DFT results

Task: estimate the GGA-PBEsol result for MoTiC₂ in R3̄m.
Answer: theoretical band gap 0.00 eV

Task: estimate the evGW0 result for KBiO2 in C2/c.
Answer: theoretical band gap 3.60 eV

Q: What does r²SCAN give for OsAs₂Se in P2₁/c?
A: The net moment is 0.00 μB/atom.

Q: What does HSE give for Ti₃Zn₄O₁₀ in C2/c?
A: The theoretical least direct gap is 4.02 eV, the density is 5.01 g/cm³ and the energy above competing phases is 24 meV/atom.

Task: estimate the r²SCAN+rVV10 result for Sr3TeSe2 in P-3m1.
Answer: energy of formation -2.26 eV/atom

Task: estimate the r²SCAN+rVV10 result for the (112) surface of K2Ba6Ge4Te5 in C2.
Answer: surface energy 0.44 J/m2

Q: What does r²SCAN give for LaPd7 in P63/mmc?
A: The volume is 16.6 Å³/atom.

Q: What does r²SCAN give for Al₄Rh₅Mo₃₁ in P4/mmm (element: Rh)?
A: The surface energy of the lowest termination of the easiest face is 2.55 J/m², the work function of the lowest termination of the easiest face is 3.66 eV and the share of Rh in the easiest face as seen from above is 52 %.